Simulation summary

| crystal | method | specific resistance AR [fΩ m²] |
|---|---|---|
| a (10-11) grain boundary in Ru with O in hole 1 and O in hole 2 | LDA (CP2K, on a learned potential's structure) | 1.501 |
| Ru grain boundary on (202̄1) with its tightly packed Ru atom replaced by S | LDA (CP2K, unrelaxed, minimal basis) | 0.4383 |